formula	space group	system	method	remark	typical nearest-neighbour F–F separation [Å]	typical distance d(F–Ru) to the closest Ru atom [Å]	typical distance d(F–Si) to the closest Si atom [Å]	typical nearest-neighbour Ru–Ru separation [Å]	typical distance d(Ru–Si) to the closest Si atom [Å]	typical nearest-neighbour Si–Si separation [Å]
cubic RuSi	Pm-3m, #221	randomly distributed substitutional F on Ru sites, Ru-site fraction 12%, overall site fraction 6.1/100	DFT-PBEsol	many defects may have changed form on relaxing	3.40	2.63	1.79	2.87	2.45	2.82